formula; case; functional; remark; result
amorphous Ga-Zn oxide (Ga:Zn = 1:1); "O atom (bonded to 2 Ga and 1 Zn; 3.25 Å from the defect) at interstitial H (charge -1; as a hydroxyl; nearest metals Zn at 2.5 Å, Ga at 2.6 Å, Zn at 2.6 Å, Zn at 2.6 Å and Zn at 2.6 Å)"; r2SCAN; "such values missed their lab check; a learned potential made the glass; it may ionize in a larger cell; metals trap two of the electrons, and in HSE06 such forms are almost never as stable as charge +1; includes a lasting rearrangement of the glass"; "nuclear quadrupole coupling constant C_Q of ¹⁷O 4.56 MHz; quadrupole asymmetry parameter η 0.34"
InGaZnO4 in a low-density amorphous state at 5.24 g/cm³; O atom (bonded to 1 In, 2 Ga and 1 Zn at 1.85 to 2.36 Å), pristine structure from quench run 3; LAK on r2SCAN geometries; "such values missed their lab check; a learned potential made the glass"; nuclear quadrupole coupling constant C_Q of ¹⁷O -2.95 MHz
amorphous In-Ga-Zn oxide (In:Ga:Zn = 1:3:2); "O atom (bonded to 1 In, 2 Ga and 1 Zn; to 2 In and 1 Ga without the defect; 2.12 Å from the defect) at an O vacancy holding one H (charge -1; as H on metal; the missing O was bonded to 2 Ga and 1 Zn; nearest metals Zn at 1.9 Å, Ga at 2.0 Å, Ga at 2.7 Å, Ga at 3.2 Å and In at 3.4 Å)"; LAK on r2SCAN geometries; "such values missed their lab check; a learned potential made the glass; metals trap two of the electrons, and in HSE06 such forms are almost never as stable as charge +1; the sign means little, as η is near 1"; nuclear quadrupole coupling constant C_Q of ¹⁷O 2.60 MHz
amorphous indium gallium zinc oxide with an atomic ratio of In:Ga:Zn = 1:1:2; "O atom (bonded to 1 In and 2 Zn; 2.67 Å from the defect) at an O vacancy holding two H (charge +2; as one H on metal and a hydroxyl; the missing O was bonded to 2 In and 2 Zn; nearest metals In at 2.0 Å, Zn at 2.5 Å, In at 2.8 Å, Zn at 3.1 Å and Zn at 3.5 Å)"; LAK on r2SCAN geometries; "such values missed their lab check; a learned potential made the glass"; nuclear quadrupole coupling constant C_Q of ¹⁷O 4.61 MHz
amorphous indium gallium zinc oxide with an atomic ratio of In:Ga:Zn = 4:1:1; "O atom (bonded to 1 In, 1 Ga and 2 Zn; 2.77 Å from the defect) at an O vacancy holding one H (charge -1; as H on metal; the missing O was bonded to 3 In and 1 Zn; nearest metals Ga at 1.7 Å, In at 1.7 Å, In at 2.5 Å, In at 2.9 Å and Zn at 3.2 Å)"; r2SCAN; "such values missed their lab check; a learned potential made the glass; metals trap two of the electrons, and in HSE06 such forms are almost never as stable as charge +1"; "nuclear quadrupole coupling constant C_Q of ¹⁷O -2.37 MHz; quadrupole asymmetry parameter η 0.50"
amorphous indium gallium zinc oxide with an atomic ratio of In:Ga:Zn = 2:2:1; "O atom (bonded to 2 In and 1 Ga; 2.94 Å from the defect) at interstitial H (charge -1; as a hydroxyl; nearest metals In at 2.6 Å, In at 2.8 Å, In at 2.9 Å, Ga at 3.0 Å and In at 3.1 Å)"; LAK on r2SCAN geometries; "such values missed their lab check; a learned potential made the glass; the structure isn't a minimum in HSE06; metals trap two of the electrons, and in HSE06 such forms are almost never as stable as charge +1; includes a lasting rearrangement of the glass"; nuclear quadrupole coupling constant C_Q of ¹⁷O 4.40 MHz
amorphous InZnO_x (In/Zn = 2/1); "O atom (bonded to 1 In and 3 Zn; 3.99 Å from the defect) at interstitial H (charge -1; as a hydroxyl; nearest metals In at 2.6 Å, Zn at 2.7 Å, In at 2.7 Å, In at 2.7 Å and Zn at 2.8 Å)"; r2SCAN; "such values missed their lab check; a learned potential made the glass; it may ionize in a larger cell; metals trap two of the electrons, and in HSE06 such forms are almost never as stable as charge +1; the sign means little, as η is near 1"; "nuclear quadrupole coupling constant C_Q of ¹⁷O -1.02 MHz; quadrupole asymmetry parameter η 0.92"
amorphous indium gallium zinc oxide with an atomic ratio of In:Ga:Zn = 1:2:1; O atom (bonded to 1 In, 2 Ga and 1 Zn at 1.89 to 2.29 Å), pristine structure from quench run 3; r2SCAN with semicore states; "such values missed their lab check; a learned potential made the glass; the sign means little, as η is near 1"; nuclear quadrupole coupling constant C_Q of ¹⁷O 0.68 MHz
amorphous InZnO_x (In/Zn = 1/2); "O atom (bonded to 2 In and 2 Zn; 2.81 Å from the defect) at interstitial H (charge +1; as a hydroxyl; nearest metals Zn at 2.4 Å, Zn at 2.6 Å, Zn at 2.6 Å, In at 2.7 Å and In at 2.8 Å)"; HSE06 on r2SCAN geometries; "such values missed their lab check; a learned potential made the glass"; nuclear quadrupole coupling constant C_Q of ¹⁷O 2.35 MHz
amorphous In-Ga-Zn oxide (In:Ga:Zn = 3:1:1); O atom (bonded to 3 In and 1 Zn at 2.06 to 2.36 Å), defect-free, quenched sample 1; HSE06 on r2SCAN geometries; "such values missed their lab check; a learned potential made the glass"; nuclear quadrupole coupling constant C_Q of ¹⁷O 2.21 MHz
amorphous indium gallium zinc oxide with an atomic ratio of In:Ga:Zn = 4:2:3; "O atom (bonded to 1 In, 1 Ga and 1 Zn; to 2 In, 1 Ga and 1 Zn without the defect; 2.60 Å from the defect) at an O vacancy (charge +2; the missing O was bonded to 1 In, 1 Ga and 1 Zn; nearest metals Zn at 2.2 Å, In at 2.2 Å, Ga at 2.3 Å, Zn at 3.3 Å and In at 3.4 Å)"; r2SCAN; "such values missed their lab check; a learned potential made the glass"; "nuclear quadrupole coupling constant C_Q of ¹⁷O 4.85 MHz; quadrupole asymmetry parameter η 0.52"
amorphous InGaO_x (In/Ga = 3/1); O atom (bonded to 4 In at 2.15 to 2.38 Å), pristine structure from quench run 1; r2SCAN with semicore states; "such values missed their lab check; a learned potential made the glass"; nuclear quadrupole coupling constant C_Q of ¹⁷O 1.79 MHz
amorphous indium gallium zinc oxide with an atomic ratio of In:Ga:Zn = 10:1:1; "O atom (bonded to 3 In; 3.78 Å from the defect) at an O vacancy (charge +2; the missing O was bonded to 3 In; nearest metals In at 2.4 Å, In at 2.6 Å, In at 2.9 Å, In at 2.9 Å and Zn at 3.2 Å)"; r2SCAN; "such values missed their lab check; a learned potential made the glass"; "nuclear quadrupole coupling constant C_Q of ¹⁷O 5.19 MHz; quadrupole asymmetry parameter η 0.08"
amorphous InZnO_x (In/Zn = 1/3); O atom (bonded to 2 In and 2 Zn at 1.93 to 2.16 Å), pristine structure from quench run 2; r2SCAN; "such values missed their lab check; a learned potential made the glass"; "nuclear quadrupole coupling constant C_Q of ¹⁷O -1.58 MHz; quadrupole asymmetry parameter η 0.77"
amorphous In-Ga-Zn oxide (In:Ga:Zn = 1:3:6); "O atom (bonded to 1 In and 3 Zn; 3.62 Å from the defect) at an O vacancy (charge 0; the missing O was bonded to 1 Ga and 3 Zn; nearest metals Zn at 1.5 Å, Zn at 1.6 Å, Zn at 1.9 Å, Ga at 2.6 Å and Zn at 3.1 Å)"; r2SCAN; "such values missed their lab check; a learned potential made the glass; includes a lasting rearrangement of the glass"; "nuclear quadrupole coupling constant C_Q of ¹⁷O -1.96 MHz; quadrupole asymmetry parameter η 0.48"
amorphous Ga-Zn oxide (Ga:Zn = 1:2); "O atom (bonded to 4 Zn; 3.27 Å from the defect) at an O vacancy (charge 0; the missing O was bonded to 2 Ga and 1 Zn; nearest metals Ga at 1.5 Å, Ga at 1.6 Å, Zn at 2.0 Å, Zn at 2.7 Å and Zn at 3.6 Å)"; HSE06 on r2SCAN geometries; "such values missed their lab check; a learned potential made the glass"; nuclear quadrupole coupling constant C_Q of ¹⁷O 4.03 MHz